First-principles data

According to PBEsol, Ti3ZnAl (C2/c, monoclinic) has an average DOS within approximately ±0.4 eV of the Fermi level of 0.955 states/eV per atom. At the HSE06 level, Mg replacing Pt in L12-ordered Fe3Pt (substituted fraction x = 1/8) (remark: doubtful: the cells may be in different spin or electronic states, so their differences needn't come from the stated change) shows an average DOS within approximately ±0.4 eV of the Fermi level of 0.309 states/eV per atom and a spin polarisation in the vicinity of the Fermi level of -37.10 %. According to r2SCAN, Ni2Si (P-62m) (remark: doubtful: the average over energy may be far from the value at the Fermi level itself, and can even change the other way) has an average DOS within approximately ±0.4 eV of the Fermi level of 0.400 states/eV per atom. According to r2SCAN, NiAl (nickel monoaluminide) (P2_13, cubic) has an average DOS within approximately ±0.4 eV of the Fermi level of 0.370 states/eV per atom. At the r2SCAN+D3(BJ) level, Hf substituting for Zr (site 2 of 2) in Zr2WMoS8 (Pm) (1 in 8) shows an average DOS within approximately ±0.4 eV of the Fermi level of 0.518 states/eV per atom. According to r2SCAN, a neutral Sc-site vacancy in ScPt5Pd2 (I4/mmm, tetragonal) (supercell of 32 atoms) has an average DOS within approximately ±0.4 eV of the Fermi level of 0.938 states/eV per atom. According to HSE06, Sb replacing Al in B2 ruthenium aluminide (Sb doping level: 12.5%) (remark: doubtful) has an average DOS within approximately ±0.4 eV of the Fermi level of 0.439 states/eV per atom. According to PBEsol, Ti substituting for Hf in HfCuSn (P4/nmm) (1 in 8) has an average DOS within approximately ±0.4 eV of the Fermi level of 0.454 states/eV per atom. At the MS-B86bl level, a neutral Zn vacancy (site 3 of 3) in Y2AgZn4Al3 (P-4m2) (30-atom cell) shows an average DOS within approximately ±0.4 eV of the Fermi level of 0.451 states/eV per atom. At the PBEsol level, Hf2MoPb (P4/mmm, tetragonal) shows an average DOS within approximately ±0.4 eV of the Fermi level of 0.517 states/eV per atom. According to r2SCAN+rVV10, a neutral Ni-site vacancy in SrMg11Ni (C2/m, monoclinic) (supercell of 52 atoms) has an average DOS within approximately ±0.4 eV of the Fermi level of 0.509 states/eV per atom. At the PBEsol level, Cl replacing S (8-fold site) in CsCu4S3 (P4/mmm, tetragonal) (Cl doping level: 16.7%) (remark: doubtful: the average over energy may be far from the value at the Fermi level itself, and can even change the other way) shows an average DOS within approximately ±0.4 eV of the Fermi level of 0.393 states/eV per atom.